ωB97M-V/SMD//B3LYP-D4 with no outer waters predicts that the [WO2Cl(OH)3]²⁻ anion in water (singlet state, distorted octahedral geometry) has a Wiberg bond order from W to Cl of 0.21, a lowest Wiberg bond order from W to oxo of 1.52, a highest Wiberg bond order from W to oxo of 1.60, a lowest Wiberg bond order from W to hydroxide of 0.56 and a highest Wiberg bond order from W to hydroxide of 0.68.